* (0001)-oriented α-Al₂O₃ with its surface hydroxylated to 15.3 bridging OH per nm², Al atom (in C4H10AlO; bonded to O and C, and to 3 O of the surface) of the adsorbed product of the step O-H* + AlMe2(OiPr) → O-AlMe(OiPr)* + CH4, surface concentration Γ = 0.73 nm⁻²: PBEsol ΔSCF on r2SCAN+rVV10 geometries (remark: its lab check passed, but had no case like this; its calibration, in a metal, may not carry over; the product may have lower forms) Al 2p3/2 binding energy (referenced to the vacuum level of the adsorbate-free surface, calibrated to one measured line) 77.37 eV
* bare Al(111), surface Al atom (bonded to 8 Al, and to O of the adsorbate; level with the adsorbate-free surface's top heavy atom; one of 2 alike) beside the adsorbed product of the step OMe* → O* + CH3* (earlier: OMe is adsorbed alone), coverage 0.91 per nm²: r2SCAN ΔSCF on r2SCAN+rVV10 geometries (remark: its lab check passed, but had no case like this; the product may have lower forms) Al 2p3/2 BE (vs. EF, one-point calibration to experiment) 73.10 eV, ΔBE(Al 2p3/2) vs. the substrate peak 0.45 eV, initial-state term of ΔEB(Al 2p3/2) relative to the substrate line 0.34 eV, Al 2p3/2 XPS shift due to final-state effects, measured from the substrate's own peak 0.11 eV
* bare TiN(100), Al atom (in AlCl2; bonded to 2 Cl, and to N and Ti of the surface) of the adsorbed product of the step AlCl3 → AlCl2* + Cl*, coverage 0.86 per nm²: PBEsol ΔSCF on r2SCAN+rVV10 geometries (remark: its lab check passed, but had no case like this; its calibration, in a metal, may not carry over; the product may have lower forms) Al 2p3/2 BE (vs. EF, one-point calibration to experiment) 73.44 eV
* pristine anatase TiO₂(101), Al atom (bonded to 2 C and Cl, and to O of the surface) of intact adsorbed AlMe2Cl, surface concentration Γ = 0.86 nm⁻²: HSE06 ΔSCF on r2SCAN+rVV10 geometries (remark: its lab check passed, but had no case like this; its calibration, in a metal, may not carry over) Al 2p3/2 binding energy (referenced to the vacuum level of the adsorbate-free surface, calibrated to one measured line) 78.35 eV
* Si₀.₅Ge₀.₅(100)-2×1 with 1 ML of H (one on every dimer atom), Al atom (in C4H10AlO; bonded to O and C, and to Si of the surface) of the adsorbed product of the step Si-H* + AlMe2(OiPr) → Si-AlMe(OiPr)* + CH4, surface concentration Γ = 0.82 nm⁻²: PBEsol ΔSCF on r2SCAN+rVV10 geometries (remark: its lab check passed, but had no case like this; one random arrangement of the alloy; its calibration, in a metal, may not carry over; the product may have lower forms) Al 2p3/2 binding energy (referenced to the vacuum level of the adsorbate-free surface, calibrated to one measured line) 78.02 eV
* hydroxylated (0001) surface of hexagonal La₂O₃ with 10.0 OH groups per nm², Al atom (in AlCl2; bonded to 2 Cl, and to 2 O of the surface) of the adsorbed product of the step O-H* + AlCl3 → O-AlCl2* + HCl, surface concentration Γ = 0.83 nm⁻²: PBEsol ΔSCF on r2SCAN+rVV10 geometries (remark: its lab check passed, but had no case like this; one of several forms of this termination; the surface is metastable, as it has a lower form; its calibration, in a metal, may not carry over; the product may have lower forms; a little less sure, as it converged slowly) Al 2p3/2 binding energy (referenced to the vacuum level of the adsorbate-free surface, calibrated to one measured line) 77.64 eV
* amorphous Si₃N₄ surface with F and NH densities of 4.3 and 4.3 nm⁻², respectively, Al atom (bonded to 3 C, and to N of the surface) of intact adsorbed AlMe3, surface concentration Γ = 0.86 nm⁻²: PBEsol ΔSCF on r2SCAN+rVV10 geometries (remark: its lab check passed, but had no case like this; one small patch, and a learned potential made the glass; the surface is metastable, as it has a lower form; its calibration, in a metal, may not carry over) Al 2p3/2 binding energy (referenced to the vacuum level of the adsorbate-free surface, calibrated to one measured line) 76.68 eV
* AlN(0001) surface with three F atoms per four surface Al atoms, surface Al atom (bonded to 3 N and F; 1.8 Å below the adsorbate-free surface's top heavy atom; one of 2 alike) beside intact adsorbed MeOH, surface concentration Γ = 1.00 nm⁻²: PBEsol ΔSCF on r2SCAN+rVV10 geometries (remark: its lab check passed, but had no case like this; the slab has an unscreened polarization field; the slab's own field lowers the top's lines by roughly 0.55 eV against the substrate's; its calibration, in a metal, may not carry over; a bond of the surface opens) Al 2p3/2 binding energy (referenced to the vacuum level of the adsorbate-free surface, calibrated to one measured line) 80.83 eV
* amorphous HfO₂ surface with F at an areal density of 6.7 atoms/nm², Al atom (bonded to 3 C, and to O of the surface) of intact adsorbed AlMe3, surface concentration Γ = 0.84 nm⁻²: r2SCAN ΔSCF on r2SCAN+rVV10 geometries (remark: its lab check passed, but had no case like this; one small patch, and a learned potential made the glass; the surface is metastable, as it has a lower form; its calibration, in a metal, may not carry over) Al 2p3/2 binding energy (referenced to the vacuum level of the adsorbate-free surface, calibrated to one measured line) 78.27 eV
* hydroxylated w-ZnO(101̄0), 3.0 OH_t + 3.0 OH_b + 3.0 H₂O per nm², Al atom (in C2H6Al; bonded to 2 C, and to 2 O of the surface) of the adsorbed product of the step O-H* + AlMe3 → O-AlMe2* + CH4, surface concentration Γ = 0.75 nm⁻²: r2SCAN ΔSCF on r2SCAN+rVV10 geometries (remark: its lab check passed, but had no case like this; its calibration, in a metal, may not carry over; the product may have lower forms) Al 2p3/2 binding energy (referenced to the vacuum level of the adsorbate-free surface, calibrated to one measured line) 77.62 eV
* bare silicon (111) in the adatom and rest-atom (2×2) reconstruction, Al atom (in CH3AlCl; bonded to C and Cl, and to 2 Si of the surface) of reacted AlMe2Cl (split into CH3AlCl (on Si) and CH3 (on Si)), surface concentration Γ = 0.65 nm⁻²: r2SCAN ΔSCF on r2SCAN+rVV10 geometries (remark: its lab check passed, but had no case like this; the real surface's full reconstruction is left out; its calibration, in a metal, may not carry over; other products may be lower) Al 2p3/2 binding energy (referenced to the vacuum level of the adsorbate-free surface, calibrated to one measured line) 78.22 eV
* (101) surface of α-cristobalite SiO₂ with a single-silanol density of 4.9 nm⁻², Al atom (bonded to 2 C and Cl, and to O of the surface) of intact adsorbed AlEt2Cl, surface concentration Γ = 0.61 nm⁻²: r2SCAN ΔSCF on r2SCAN+rVV10 geometries (remark: its lab check passed, but had no case like this; its calibration, in a metal, may not carry over) Al 2p3/2 binding energy (referenced to the vacuum level of the adsorbate-free surface, calibrated to one measured line) 78.98 eV
* clean Ru(0001), Al atom (bonded to 3 Ru of the surface) of the adsorbed product of the step AlMe2* → AlMe* + Me* (earlier: AlMe3 monomer dissociates at its bond to Me), surface concentration Γ = 0.99 nm⁻²: RPBE ΔSCF on r2SCAN+rVV10 geometries (remark: its lab check passed, but had no case like this; one Me had left the Al atom beforehand, which the equation doesn't show; its calibration, in a metal, may not carry over; the product may have lower forms) Al 2p3/2 BE (vs. EF, one-point calibration to experiment) 72.03 eV